DFT results

the reaction AlH3Cl* + CoCl* → AlH2Cl* + CoHCl* on Al/Co-terminated CoAl(110) by rev-vdW-DF2 => Al-H distance in the transition state (breaking bond) 2.75 Å, H-Co distance in the transition state (forming bond) 1.98 Å, magnitude of the transition state's imaginary frequency (rigid slab) 951 cm-1, net Bader charge on the adsorbate in the transition state -0.72 e, zero-point correction to the forward barrier -0.05 eV
the reaction AlH2Br* → AlHBr* + H* on Mo(110) by rev-vdW-DF2 => Al-H distance in the transition state (breaking bond) 1.90 Å, magnitude of the transition state's imaginary frequency (rigid slab) 73 cm-1, net Bader charge on the adsorbate in the transition state -0.29 e, zero-point correction to the forward barrier -0.03 eV
AlH(CH3)2Br(a) → Al(CH3)2Br(a) + H(a) on the Al-terminated (110) face of Al3Ta by rev-vdW-DF2 => Al-H distance in the transition state (breaking bond) 2.15 Å, magnitude of the transition state's imaginary frequency (rigid slab) 67 cm-1, net Bader charge on the adsorbate in the transition state -1.46 e, zero-point correction to the forward barrier -0.04 eV
scission of AlH3* into AlH2* and H* on γ-TiAl(110) terminated by Al by rev-vdW-DF2 => Al-H distance in the transition state (breaking bond) 2.22 Å, magnitude of the transition state's imaginary frequency (rigid slab) 66 cm-1, net Bader charge on the adsorbate in the transition state -1.36 e, zero-point correction to the forward barrier -0.01 eV
the reaction AlH(Me-amd)* → Al(Me-amd)* + H* on Al/Ir-terminated IrAl(110), Me-amd: N,N'-dimethylacetamidinate by rev-vdW-DF2 => Al-H distance in the transition state (breaking bond) 3.00 Å, magnitude of the transition state's imaginary frequency (rigid slab) 331 cm-1, net Bader charge on the adsorbate in the transition state 1.15 e, zero-point correction to the forward barrier -0.07 eV
reaction AlH(Me-amd)* → Al(Me-amd)* + H* on Al-terminated RuAl(100), Me-amd: N,N'-dimethylacetamidinate by rev-vdW-DF2 => Al-H distance in the transition state (breaking bond) 3.36 Å, magnitude of the transition state's imaginary frequency (rigid slab) 179 cm-1, net Bader charge on the adsorbate in the transition state -1.11 e, zero-point correction to the forward barrier -0.11 eV
the reaction AlH2F* → AlHF* + H* on Al/Ni-terminated NiAl(110) by rev-vdW-DF2 => Al-H distance in the transition state (breaking bond) 2.55 Å, magnitude of the transition state's imaginary frequency (rigid slab) 295 cm-1, net Bader charge on the adsorbate in the transition state -0.13 e, zero-point correction to the forward barrier -0.06 eV
reaction AlH(N(CH3)2)2* → Al(N(CH3)2)2* + H* on Al-terminated θ-CuAl2(001) by rev-vdW-DF2 => Al-H distance in the transition state (breaking bond) 2.56 Å, magnitude of the transition state's imaginary frequency (rigid slab) 47 cm-1, net Bader charge on the adsorbate in the transition state -1.07 e, zero-point correction to the forward barrier -0.07 eV
conversion of adsorbed AlH3Cl and adsorbed Rh(CO)2 into adsorbed RhH(CO)2 and adsorbed AlH2Cl on Al/Rh-terminated RhAl(110) by rev-vdW-DF2 (remark: the saddle has no imaginary mode on a rigid slab) => Al-H distance in the transition state (breaking bond) 3.15 Å, H-Rh distance in the transition state (forming bond) 1.67 Å, net Bader charge on the adsorbate in the transition state -0.78 e, zero-point correction to the forward barrier -0.02 eV
the reaction AlH* → Al* + H* on Ir(111) by rev-vdW-DF2 (remark: an earlier saddle may be higher) => Al-H distance in the transition state (breaking bond) 2.77 Å, magnitude of the transition state's imaginary frequency (rigid slab) 383 cm-1, net Bader charge on the adsorbate in the transition state 1.30 e, zero-point correction to the forward barrier -0.03 eV
reaction AlH(Cp)* → Al(Cp)* + H* on Al/Sc-terminated Al3Sc(111) by rev-vdW-DF2 => Al-H distance in the transition state (breaking bond) 2.05 Å, magnitude of the transition state's imaginary frequency (rigid slab) 333 cm-1, net Bader charge on the adsorbate in the transition state -0.45 e, zero-point correction to the forward barrier -0.08 eV
H scission step AlH2(N(CH3)3)* → AlH(N(CH3)3)* + H* on the (110) facet of W by rev-vdW-DF2 => Al-H distance in the transition state (breaking bond) 1.97 Å, magnitude of the transition state's imaginary frequency (rigid slab) 209 cm-1, net Bader charge on the adsorbate in the transition state 0.25 e, zero-point correction to the forward barrier -0.07 eV